Formula, System, Theory, Remark, Average first-shell distance around fluorine [Å], Shortest F nearest-neighbor distance [Å], Longest F nearest-neighbor bond length [Å], Displacement of the F atom from its ideal lattice site [Å], Average nearest-neighbor distance of the replaced atom in the undoped crystal [Å], Mean stress-free linear lattice strain [%]
MgZnO2 (Pmc21) with F on 1.56% of the O sites (6.6×10²⁰ cm⁻³), "ordered alloy, periodic array of neutral dopants, site beside 2 Mg and 2 Zn, at the undoped r2SCAN lattice, site symmetry m", DFT (r2SCAN), "not checked against measurements; another form is close in energy, and other methods may prefer it", 2.160, 2.007, 2.308, 0.11, 1.977, 0.182